harmonic transition-state theory on r2SCAN+rVV10//rev-vdW-DF2 run on reaction HCOOH* + F* → HCOO* + HF* on the Mo(321) surface (remark: the same calculation in rev-vdW-DF2 missed its lab check on barriers) finished: log10 of the forward rate coefficient in s⁻¹ per surface site at 200 °C, for unit coverages of the reactants = 4.4, log10 of the forward rate coefficient in s⁻¹ per surface site at 300 °C, for unit coverages of the reactants = 5.8, log10 of the forward rate coefficient in s⁻¹ per surface site at 400 °C, for unit coverages of the reactants = 6.8, log10(k_rev/s⁻¹) at 300 °C, per site at unit coverages = 12.0